Computed values

Calculations on Hf(NO3)4 adsorbed on bare (100) face of TiN (1.16 nm² supercell) with r2SCAN+rVV10 (remark: a lower, reacted state exists; the adsorbed molecule has a nearly broken bond) yield a shortest distance from the molecule's N to the surface's Ti of 2.02 Å, a shortest distance from the molecule's O to the surface's Ti of 2.11 Å, a shortest distance from the molecule's Hf to the surface's N of 2.42 Å, an elongation of the molecule's most stretched Hf-O bond on adsorption of 48 % and a net Bader charge of the adsorbed molecule of -2.54 e. With r2SCAN+rVV10, we obtain for (ethylcyclopentadienyl)(pyrrolyl)ruthenium adsorbed on a-TiO2 with an OH site density of 4.1 sites/nm² (1.46 nm² supercell) (remark: one patch of a glass that a learned potential made) a shortest distance from the molecule's N to the surface's Ti of 2.22 Å and a net Bader charge of the adsorbed molecule of 0.13 e.